Task: estimate the r2SCAN result for CuIrSiS4 [Imma].
Answer: m_e* along c 0.42 m_0, electron m* (∥ a) 0.46 m_0 and electron effective mass along b 0.66 m_0

Task: estimate the r2SCAN+rVV10 result for C4H4BrN2O3Rb [P21/c].
Answer: electron effective mass along b 3.2 m_0 and electron effective mass at 5° from the c axis 20 m_0

Task: estimate the r2SCAN+rVV10 result for LiCdCl3 [P21/m].
Answer: electron effective mass along b 0.39 m_0, m_e* (20° from [101]) 0.50 m_0 and m_e* (2° from [10−1]) 0.52 m_0

Task: estimate the r2SCAN+rVV10 result for KSr2LaSe4 [P2/m].
Answer: electron effective mass along [101] 0.36 m_0, electron effective mass along b 0.37 m_0 and electron effective mass along [10−1] 3.5 m_0

Q: What does r2SCAN give for CuTeF6 [P-1]?
A: The electron effective mass at 16° from the c axis is 0.83 m_0 and the electron effective mass m_e* at 16° from a is 0.96 m_0.

Task: estimate the r2SCAN result for TlNd(SeO4)2 [C2/m].
Answer: electron effective mass along b 0.57 m_0, m_e* (21° from [10−1]) 0.86 m_0 and conduction-band effective mass at 22° from the normal to the (001) plane 1.6 m_0

Task: estimate the r2SCAN result for Pb2(BO3)F [P63/m].
Answer: effective mass of electrons in the (001) plane 1.1 m_0 and m_e* along c 0.42 m_0

Q: What does r2SCAN give for Tl2BaMo2O8 [R-3m]?
A: The effective mass of electrons in the (001) plane is 2.6 m_0 and the m_e* along c is 2.5 m_0.

Task: estimate the r2SCAN+rVV10 result for Na6AuBr8 [I4/mmm].
Answer: effective mass of electrons in the (001) plane 42 m_0

Task: estimate the r2SCAN+rVV10 result for ordered K0.5Na1.5AuBi [Pm].
Answer: electron effective mass along b 0.13 m_0, m_e* along c 0.53 m_0 and electron effective mass perpendicular to the bc plane 0.85 m_0

Q: What does r2SCAN give for RbCuNb3Cl9 [P-1]?
A: The conduction-band effective mass at 12° from the normal to the (001) plane is 17 m_0, the m_e* (12° from [1−10]) is 20 m_0 and the m_e* (3° from [110]) is 27 m_0.

Q: What does r2SCAN+U give for Ca2MnHfO6 [P21/c]?
A: The electron m* (∥ a) is 0.59 m_0, the electron effective mass along b is 0.63 m_0 and the conduction-band effective mass normal to the (001) plane is 3.2 m_0.

Task: estimate the r2SCAN+rVV10 result for K7O2Cl3 [I4/mmm].
Answer: effective mass of electrons in the (001) plane 0.48 m_0 and m_e* along c 0.58 m_0

Q: What does r2SCAN give for K2NiF4-type Sr2HfO4?
A: The effective mass of electrons in the (001) plane is 0.36 m_0 and the m_e* along c is 23 m_0.

Task: estimate the r2SCAN+rVV10 result for LiAgAl2Te4 [I-4].
Answer: effective mass of electrons in the (001) plane 0.24 m_0 and m_e* along c 0.64 m_0

Task: estimate the r2SCAN+rVV10 result for RbTlZrS3 [P21/m].
Answer: electron effective mass along b 0.50 m_0, electron effective mass at 19° from the c axis 11 m_0 and effective mass of conduction electrons along a direction inclined 19° to the reciprocal lattice vector a* 39 m_0

Task: estimate the r2SCAN+rVV10 result for BaSc2Se4 [Cmcm].
Answer: electron m* (∥ a) 0.31 m_0, electron effective mass along b 0.68 m_0 and m_e* along c 1.1 m_0

Q: What does r2SCAN give for NaAgGaF6 [P42nm]?
A: The effective mass of electrons in the (001) plane is 13 m_0.

Q: What does r2SCAN+rVV10 give for Rb2CaEuSb2 [P-4m2]?
A: The effective mass of electrons in the (001) plane is 1.1 m_0 and the m_e* along c is 0.49 m_0.

Q: What does r2SCAN give for LiAg3O2 [Ibam]?
A: The electron effective mass along b is 1.1 m_0, the electron m* (∥ a) is 1.1 m_0 and the m_e* along c is 1.3 m_0.

Task: estimate the r2SCAN result for Cu10MgO2(PO4)6 [P-1].
Answer: electron effective mass at 11° from the b axis 31 m_0

Q: What does r2SCAN+rVV10 give for Ag2Mg3Br8 [C2/m]?
A: The electron effective mass along b is 0.27 m_0, the electron effective mass at 9° from the c axis is 0.34 m_0 and the effective mass of conduction electrons along a direction inclined 9° to the reciprocal lattice vector a* is 0.45 m_0.

Task: estimate the r2SCAN+rVV10 result for C10H10N2O4 [P-1].
Answer: electron effective mass at 19° from the b axis 2.8 m_0, effective mass of conduction electrons along a direction inclined 20° to the reciprocal lattice vector a* 5.1 m_0 and conduction-band effective mass at 9° from the normal to the (001) plane 10 m_0

Q: What does r2SCAN give for K3Ra2AmO6 [C2/m]?
A: The m_e* (12° from [101]) is 3.3 m_0, the m_e* (11° from [10−1]) is 4.4 m_0 and the electron effective mass along b is 7.9 m_0.

Task: estimate the r2SCAN result for Cs2KLaF6 [P21/c].
Answer: conduction-band effective mass normal to the (001) plane 0.50 m_0, electron effective mass along b 0.50 m_0 and electron m* (∥ a) 0.52 m_0

Q: What does r2SCAN+rVV10 give for BS [P-3m1]?
A: The effective mass of electrons in the (001) plane is 0.37 m_0 and the m_e* along c is 0.99 m_0.

Q: What does r2SCAN give for Ca2BiSbO6 [R-3]?
A: The effective mass of electrons in the (001) plane is 0.63 m_0 and the m_e* along c is 0.60 m_0.

Task: estimate the r2SCAN+rVV10 result for KTcH2F8 [P-1].
Answer: effective mass of conduction electrons along a direction inclined 11° to the reciprocal lattice vector a* 45 m_0

Task: estimate the r2SCAN result for KAcTiO4 [P4/nmm].
Answer: effective mass of electrons in the (001) plane 0.61 m_0

Q: What does r2SCAN+U+rVV10 give for KCdMnCl6 [C2/c]?
A: The electron effective mass along b is 6.3 m_0 and the effective mass of conduction electrons along a direction inclined 27° to the reciprocal lattice vector a* is 18 m_0.

Q: What does r2SCAN+rVV10 give for C30H44N2O4 [P-1]?
A: The m_e* (16° from [110]) is 18 m_0 and the m_e* (22° from [1−10]) is 24 m_0.

Q: What does r2SCAN+U give for InUBr5 [C2/c]?
A: The electron m* (∥ a) is 43 m_0.